Simulation summary

Compound, Symmetry, Case, Theory, Remark, Result
adsorbed SiH2I on the silicon-terminated (210) surface of HfSi (indexed with b < c < a), -, -, RPBE//rev-vdW-DF2, "the same calculation in rev-vdW-DF2 missed its lab check; some starts fell apart, so it may be short-lived", "E_form (ref. SiH4(g), HI(g), H2(g)) -1.43 eV"
amorphous Al2O3 with a surface OH density of 7.2 nm⁻², -, "N atom (in C8H25N4Zr; bonded to H, 2 C and Zr) of reacted Zr(NMe2)4 (turned into C8H25N4Zr (with H from the slab, on O)), adsorbate coverage of 0.45 per nm²", HSE06 ΔSCF on r2SCAN+rVV10 geometries, "its lab check passed, but had no case like this; one small patch, and a learned potential made the glass; the surface is metastable, as it has a lower form; other products may be lower", "N 1s core ionization energy (relative to the vacuum level of the surface with no adsorbate, calibrated using one experimental peak) 404.49 eV"
MgCl2 (10-14), -, "ligand transfer Cl* + Sn(acac)2 → acac* + SnCl(acac), which hands acac to a top Mg atom (originally bonded to 5 Cl), 1.56 nm² supercell", rev-vdW-DF2//r2SCAN+rVV10, r2SCAN+rVV10 missed its lab check on barriers; a lower path may exist; a more strongly bound state lies off this path, "highest overall barrier between any state and a later state, with the desorption step counted 0.99 eV"
clean GaAs(001)-c(4×4)β, -, "neutral Se atom on As's site, 1.28 nm² cell", r2SCAN+rVV10, this method missed its lab check; may include the trapping of the dopant's carrier, "surface segregation energy relative to the eighth atomic layer (negative when favoured) -0.08 eV; segregation energy to the fourth atomic layer, referenced to the eighth layer (negative if favorable) -0.51 eV; energy of segregation from the 8th to the 6th atomic layer (negative when favoured) -0.15 eV"
diamond (carbon), -, "Li_C, charge -2, spin 1/2, about C3v symmetry, nucleus: C with 3 C at 1.49 Å and 1 Li at 1.86 Å, with the most spin", r2SCAN on HSE06 geometries, in a test radical the isotropic part was over 25% off the all-electron value, "¹³C Fermi contact term a 177 MHz; dipolar part of the ¹³C hyperfine interaction, (A∥ − A_iso)/2 52.9 MHz"
reaction Ir(EtCp)(chd)* → Ir(cyclo[C(CHCH3)CHCHCHCH])(chd)* + H* on Ir(211) precovered with 7.7 NH per nm², -, "1.82 nm² cell, chd: 1,3-cyclohexadiene", optB88-vdW//rev-vdW-DF2, "the same calculation in rev-vdW-DF2 missed its lab check on clean surfaces' barriers; an adsorbate's ring lies on the surface, and has nearly left its metal", Ea from the adsorbed reactant 1.06 eV
niobium mononitride, P-6m2, "nickel diffusing by the vacancy mechanism, on the N sublattice, in a pair with one N vacancy", RPBE on r2SCAN geometries, the same calculation in r2SCAN missed its lab check, diffusion activation energy at constant vacancy concentration 1.65 eV
amorphous In-Zn oxide (In:Zn = 1:2), -, "Zn atom (bonded to 4 O at 1.98 to 2.04 Å) (the higher in coupling of 2 such), defect-free, quenched sample 7", LAK on r2SCAN geometries, such values missed their lab check; a learned potential made the glass, QCC C_Q for Zn-67 -9.6 MHz